- InAg3 (space group I4/mmm, tetragonal): PET-MAD-S 1.6 (machine-learned potential) enthalpy of formation -0.04 eV per atom
- reidite (zirconium silicate): sX-LDA calculated largest eigenvalue gap in the neighborhood of the Fermi level 5.898 eV, calculated E_gap (HOMO-LUMO) 5.898 eV; vs experimental value: ZrSiO4 (phase not stated): band gap = 6.5 eV (approximate)
- γ-titanium aluminide: HSE12 average DOS within approximately ±0.4 eV of the Fermi level 0.499 states/eV per atom
- Al6InN7 (space group Imm2, orthorhombic), magnesium substitutional on aluminum (site 2 of 3), 16.7% Mg substitution: DD-r2SCANH calculated largest eigenvalue gap in the neighborhood of the Fermi level 2.707 eV, calculated E_gap (HOMO-LUMO) 0.000 eV
- AgCu2PS4 (space group Pmn21), Mn substituting for P, 1 in 4: optB88-vdW (remark: doubtful: it includes the strain energy of another functional's geometry) energy of substitution -0.61 eV
- Rh4ThB4 (space group P42/nmc, tetragonal): HSEsol average DOS within approximately ±0.4 eV of the Fermi level 0.291 states/eV per atom
- GaAl5Pd3Ru3 (space group Cmm2, orthorhombic): r2SCAN average distance from Al to its 14 nearest neighbors 2.784 Å
- Cu2AgMg (100) surface (space group I-4m2, tetragonal), 7.7 Å thick: r2SCAN work function Φ 4.02 eV